RhCo4 in I4/m, (110) surface, 7.9 Å film by r2SCAN (remark: doubtful: it includes the strain energy of another functional's geometry) → surface energy 2.6 J/m²
L10 PdPt(101) slab, 9.0 Å slab by r²SCAN+D3(BJ)-ATM → surface energy 1.9 J/m²
Hf3Ge2 in #127, neutral point defect Vac_Ge, Hf-rich case, periodic cell with 30 atoms by PBEsol → E_form 1.5 eV
CaGe, (001) film, about 8 Å thick by PBEsol+U → density of states within about 0.2 eV of the Fermi energy 0.477 states/eV per atom
cotunnite-type calcium fluoride by r2SCAN → calculated bandgap 8.7 eV [experiment: CaF2 (fluorite, Fm-3m): band gap 12.0 eV]
Sn2PbGe5Te2Se6 in #8 by PET-MAD-S 1.6 (machine-learned potential) (remark: doubtful: it includes the strain energy of another functional's geometry) → enthalpy of formation -0.2 eV atom⁻¹
CdPtF6 in #148, point defect Au_Cd, 1 out of 4 by PBEsol → a-axis lattice constant 5.159 Å, lattice parameter c 14.58 Å, relative change in volume per atom 0.043 %
W3Ge2Si4(100) slab in #42, 9.2 Å slab by optB86b-vdW → calculated bandgap 0.0 eV
Sc2AlInN4 in #25 by LDA → enthalpy of formation -1.4 eV atom⁻¹
TiVMnCo in #99 by PBEsol → density of states within about 0.2 eV of the Fermi energy 0.903 states/eV per atom, spin polarization near the Fermi level 43.26 %, maximum local spin moment 0.690 μ_B
TiNiSi2, (100) slab, around 8 Å in thickness, indices relative to the ordered structure's axes, outermost Ti exchanged for Hf by LDA → calculated bandgap 0.0 eV
vanadium(III) oxybromide, point defect Cl_O in a sheet, Cl doping level: 25% by HSE06 → net spin magnetic moment per cell 9 μ_B, maximum local spin moment 1.978 μ_B